Computed values

- GaCoO₃ in C2/m: HSE06 computed band-gap energy 3.51 eV
- BeZr₄B₇ in Cmm2: phonons alone in r2SCAN, at 300 K conduction-electron mean free path at 300 K calculated with r2SCAN plus any correction for spin-orbit interaction 24.1 nm, ρph(300 K) 7.08 micro-ohm cm